Calculated properties

Mg at the Σ5 (310)[001] symmetric tilt grain boundary in bcc Mo, 1.27 solute atoms per nm²
functional: GGA-PBEsol
remark: the same calculation in r2SCAN missed its lab check
lowest segregation energy E_seg,min with respect to the most stable solute site in bulk Mo (negative if bound): -0.19 eV